First-principles data

ZrTa3Si2 (space group Pmc21), -1.5% biaxial strain in the (001) plane
functional: PET-MAD-S 1.6 (machine-learned potential)
E$_{strain}$: 7.614 meV per atom
mean biaxial stress (tension positive): -5.075 GPa

orthorhombic SnHfO$_4$ (space group Cmmm, no. 65), +0.8% equibiaxial strain in (001)
functional: DFT (PBEsol)
E$_{strain}$: 1.481 meV per atom
mean biaxial stress (tension positive): 2.705 GPa